When In4AlPAs4 (Imm2, orthorhombic) is calculated with PET-OMat-S (machine-learned potential), the formation energy is -0.28 eV per atom.
When KYSe2 (P-3m1) is calculated with r2SCAN, the volume is 29.5 Å³ per atom.
We ran MACE-MPA-0 (machine-learned potential) on TaAg2Ga3 (P4mm, tetragonal) (on the lattice of TaAg2Al3) (remark: without LO-TO splitting) and found that its highest zone-center phonon frequency is 174 cm⁻¹.
We ran AM05 on CdSiF6 (R-3, rhombohedral) (remark: without LO-TO splitting) and found that its highest zone-center phonon frequency is 721 cm⁻¹.